Q: What does r2SCAN meta-GGA give for a Bi-for-Si substitution in beta-Si3N4 (ground-state configuration in each charge state) (remark: not checked against measurements)?
A: The E(2-/-) - E_VBM is 4.16 eV, the pressure coefficient of the (-1/-2) charge transition level with respect to the valence band edge is 6 meV/GPa and the pressure coefficient of the depth of the (-1/-2) charge transition level below the conduction band edge is 8 meV/GPa.

Q: What does PBEsol ΔSCF on r2SCAN+rVV10 geometries give for a C atom (bonded to H and 2 O) of intact adsorbed HCOOH on clean CoSi2(111) surface with Si–Co–Si trilayer termination (0.91 nm⁻² coverage) (remark: not checked against measurements; at best metastable, as a reacted form is lower)?
A: The C 1s core-level shift relative to C bonded to H and 2 O in gas-phase HCOOH, with the work function of the adsorbate-free surface added is -3.04 eV.

Q: What does r2SCAN+rVV10 give for the reaction Ru(EtCp)2 → C14H17Ru* + H* (by C-H scission; Ru(EtCp)2 = bis(ethylcyclopentadienyl)ruthenium) at a full inhibitor layer of butanoic acid (bound by nPrCOOH → C4H7O2* + ½ H2; 6.3 per nm²), less one molecule per cell, on bare (0001) face of ruthenium (1.57 nm² surface unit cell) (remark: not checked against measurements; the inhibitors move aside, over an unknown barrier)?
A: The reaction energy before product desorption, relative to the separated reactants is 0.92 eV.

Task: estimate the r2SCAN+rVV10 result for an O atom (bonded to C, and to Hf of the surface; accepting an H bond from O) of intact adsorbed acetylacetone (enol) on OH-terminated m-HfO2(-111) (terminal OH: 2.3 nm⁻², bridging OH: 2.3 nm⁻²) (0.76 nm⁻² coverage) (remark: at best metastable, as a reacted form is lower; a bond of the surface opens).
Answer: O–C bond length 1.34 angstrom, O–Hf bond length to the surface 2.09 angstrom, H···acceptor distance of the hydrogen bond accepted from O 1.73 angstrom and z coordinate relative to the highest non-hydrogen atom of the slab without adsorbate 0.5 angstrom

Task: estimate the rev-vdW-DF2 result for SiH2(NMe2)2 adsorbed on bare TiN(100) (adsorbed without dissociation, 0.86/nm²).
Answer: shortest Si(adsorbate)-N(surface) bond length 1.76 angstrom

Task: estimate the ωB97X-D3(BJ) result for gaseous PH(OH) (name: hydrido(hydroxo)phosphorus).
Answer: ω_harm (mode 1 of 6, numbered by increasing wavenumber) 441 1/cm, ω_harm (mode 2 of 6, numbered by increasing wavenumber) 857 1/cm, ω_harm (mode 3 of 6, numbered by increasing wavenumber) 920 1/cm, ω_harm (mode 4 of 6, numbered by increasing wavenumber) 1120 1/cm, ω_harm (mode 5 of 6, numbered by increasing wavenumber) 2418 1/cm and ω_harm (mode 6 of 6, numbered by increasing wavenumber) 3872 1/cm

Task: estimate the PBE0-D3(BJ)//ωB97X-D3(BJ) result for gaseous HfI(NMe2) (name: (dimethylamido)iodohafnium) (remark: not checked against measurements; probably a little low, as the bonds to iodine come out too short).
Answer: vertical electron affinity EA_v 0.60 eV and VDE (anion) 0.90 eV

Task: estimate the r2SCAN+rVV10//rev-vdW-DF2 result for the surface reaction HCl* + O* → OH* + Cl* on the Rh(111) surface (remark: the same calculation in rev-vdW-DF2 missed its lab check; no saddle, as the path falls straight to the products; the slab's lower magnetic state isn't used; the top lies below the separated reactants or products).
Answer: E_max(proposed path) − ΣE(separately adsorbed reactants) -0.07 eV

Q: What does a collision-limit estimate on r2SCAN-D4//PBE0-D3(BJ) give for the gas-phase reaction MgCp(tBu) → MgCp + tBu (remark: not checked against measurements)?
A: The log10(k∞,max/s⁻¹) at 200 °C is -0.4, the log10(k∞,max/s⁻¹) at 300 °C is 2.9 and the log10(k∞,max/s⁻¹) at 400 °C is 5.3.

Q: What does binary-encounter-Bethe (BEB) theory on Hartree-Fock orbitals with an ωB97M-V threshold give for gaseous Ge(NHMe)(NEtMe) (name: (ethylmethylamido)(methylamido)germanium) (remark: not checked against measurements)?
A: The electron-impact ionization rate constant (Maxwellian EEDF, T_e = 2 eV) is 1.1e-15 m³/s, the electron-impact ionization rate constant (Maxwellian EEDF, T_e = 3 eV) is 6.4e-15 m³/s, the electron-impact ionization rate constant (Maxwellian EEDF, T_e = 5 eV) is 3.3e-14 m³/s and the electron-impact ionization rate constant (Maxwellian EEDF, T_e = 10 eV) is 1.5e-13 m³/s.

Q: What does rev-vdW-DF2 give for solid Ga(C5H7O3)3 (C5H7O3 has SMILES COC(=O)C=C(C)[O-]) (molecular crystal, space group P-1, Z = 2 in the primitive cell, hypothetical structure based on the Al analogue)?
A: The average Ga-O bond distance is 1.979 angstrom, the shortest intermolecular oxygen–hydrogen contact distance is 2.37 angstrom, the closest intermolecular H···H contact is 2.28 angstrom, the shortest intermolecular carbon–hydrogen contact distance is 2.87 angstrom and the shortest intermolecular gallium–carbon contact distance is 4.36 angstrom.

Q: What does r2SCAN + T-matrix and Boltzmann transport give for a Nb-for-Al substitution in α-Al2O3 (R-3c) (isotropic average, defect density 1e20 cm-3, -1 charge state, 3 unpaired spins, electron-phonon scattering not included) (remark: this method missed its lab check on dopants that give free carriers; the defect's scattering is probably a little low; leaves out scattering by the defect's spin or reorientation)?
A: The k_L (T = 300 K, boundary scattering length 20 nm) is 10.6 W m-1 K-1, the k_L (T = 300 K, boundary scattering length 100 nm) is 16.2 W m-1 K-1 and the k_L (T = 300 K, boundary scattering length 1000 nm) is 23.3 W m-1 K-1.

Task: estimate the RPBE//r2SCAN+rVV10 result for the removal of one surface atom as MgF2(g) on MgO(100), starting from the clean surface, with 0.7 O per nm² each exchanged for 2 F (surface unit cell of 1.41 nm²) (remark: not checked against measurements; an upper bound).
Answer: ΔE_removal at the most favorable site found, with any ligands drawn from the surface 5.25 eV

Task: estimate the HISS result for three-coordinated Ge defect (2 × Ge, 1 × O neighbors) near the interface of Ge(001) with Al2O3 (0.3 Å into the Ge from interface 2, the lower (001) face of Ge against Al2O3, total charge +1, reaction: among the atoms of Ge-H + H in a bond of the channel, a step that breaks Ge-H, Ge-H, Ge-H and O-Al and forms Ge-H, Ge-Ge and O-H) (remark: one path at one site in one model; not checked against measurements).
Answer: initial-state energy E_IS referenced to an isolated neutral DB, H2(g) and a hole at the germanium valence band edge 0.36 eV and FS energy vs. bare neutral DB, H2(g) and a hole at the Ge VB edge -2.02 eV

Q: What does r2SCAN-D4//ωB97X-D3(BJ) give for gaseous TaH2Cl⁻ (quartet, anion of: chlorodihydridotantalum) (remark: a ground state's spin is unsure)?
A: The change in electronic energy from quartet to doublet is 0.21 eV.

Task: estimate the r2SCAN+rVV10 result for the reaction SiH2Cl2(g) → SiHCl2* + H* (dissociative adsorption) at the two atoms of one dimer (bare Ge and bare Ge) on clean Si(001)-2×1 with its top two layers of Ge (surface cell area 2.36 nm²) (remark: not checked against measurements).
Answer: adsorption energy of the reactant before it reacts (negative values mean binding) -0.47 eV and energy of the product relative to the separated reactants -1.68 eV

Task: estimate the scalar-relativistic r2SCAN result for an isolated pair of neutral Sc and Pb atoms (lowest electronic state found, spin-unrestricted).
Answer: ⟨S²⟩ at 0.3 Å 0.75, ⟨S²⟩ at 0.35 Å 0.76, ⟨S²⟩ at 0.4 Å 0.76, ⟨S²⟩ at 0.45 Å 3.76, ⟨S²⟩ at 0.5 Å 0.76 and ⟨S²⟩ at 0.6 Å 0.77

Q: What does TASK on r2SCAN geometries give for SiC (polytype 3C, space group F-43m, dopant N, C-site dopant occupancy 3.7%, concentration 1.8×10²¹ cm⁻³) (periodic neutral impurities, r2SCAN lattice of the undoped host, spin-orbit coupling neglected) (remark: not checked against measurements)?
A: The Fermi level relative to the conduction band minimum is 0.745 eV.

Q: What does PBE0-D3(BJ)//ωB97X-D3(BJ) give for the gas-phase dissociative ionization e⁻ + Ru(allyl)I(CO)3 → Ru(allyl)(CO)3 + I⁺ + 2 e⁻ (remark: not checked against measurements; includes a large, rough spin-orbit shift)?
A: The thermochemical threshold at 0 K is 12.80 eV.

Task: estimate the optB88-vdW//rev-vdW-DF2 result for CHCHC* → CCHC* + H* on Si-terminated TiSi(210) (b < c < a) (remark: not checked against measurements).
Answer: ΔE_rxn (species adsorbed separately) 0.53 eV

Q: What does HSE06 hybrid DFT give for the vacancy-vacancy pair (V_C–V_C) in diamond (C) (ground-state configuration in each charge state)?
A: The relaxation volume ΔV_rel of the -2 charge state, Fermi energy at the valence band edge is -0.1 Å3, the relaxation volume in charge state -2 with the Fermi level at the conduction band minimum is -1.8 Å3, the ∂E^f/∂ε_biax, (001) plane, tensile ε > 0, q = -2, E_F = VBM is 4 meV/%, the strain derivative of the defect formation energy for uniaxial stress along [110] (tensile strain positive), charge state -2, E_F at the VBM, minimum over defect orientations is -10 meV/% and the maximum strain derivative of the defect formation energy over orientations, uniaxial tension along [110], charge state -2, Fermi level at the VBM is 14 meV/%.

Q: What does HSE06 hybrid DFT give for Se on O's site in α-quartz SiO2 (P3221) (in its lowest form at each charge) (remark: not checked against measurements)?
A: The relaxation volume of the defect with charge 0 is 30.3 Å3, the strain derivative of the formation energy in charge state 0 under tensile biaxial strain in the (001) plane is -116 meV/%, the dE_f/dε for uniaxial stress ∥ [100] (ε > 0 in tension, q = 0, min. over orientations) is -87 meV/% and the strain derivative of the defect formation energy for uniaxial stress along [100] (tensile strain positive), charge state 0, maximum over defect orientations is -38 meV/%.

Q: What does LAK on r2SCAN geometries give for an O atom (bonded to 1 In and 2 Ga; 2.78 Å from the defect) at an O vacancy holding one H (charge +1; as H on metal; the missing O was bonded to 3 In; nearest metals In at 2.0 Å, In at 2.1 Å, In at 2.5 Å, Ga at 3.2 Å and In at 3.5 Å) in amorphous InGaO_x (In/Ga = 1/1) (remark: such values missed their lab check; a learned potential made the glass)?
A: The ¹⁷O quadrupolar coupling constant C_Q is 5.72 MHz.

Task: estimate the DD-PBE0 result for nitrogen incorporated in place of oxygen in an amorphous oxide of In, Ga and Zn in the atomic ratio 1:4:1 (E_F at the conduction band edge, referenced to half the total energies of N2 and O2) (remark: a learned potential made the glass; not checked against measurements, and a related check on crystals missed).
Answer: formation energy standard deviation among defect sites, charge +1 0.44 eV and formation energy standard deviation among defect sites, charge -1 0.31 eV